Calculations on Na₂HfI₆ [R-3] with rVV10 yield a calculated band gap of 1.97 eV.
With HSE06, we obtain for Ba₃P₂O₂Se₆ [P-3m1] (under biaxial strain of +1.5% in the (0001) plane, other dimensions fixed) a calculated band gap of 2.03 eV.
Calculations on Lu₂N [R-3m] (fixed Y₂N cell) with HISS yield a calculated band gap of 0.00 eV.
Calculations on Mg₂MoPt₃ [P4/mmm] with optB86b-vdW yield a calculated band gap of 0.00 eV.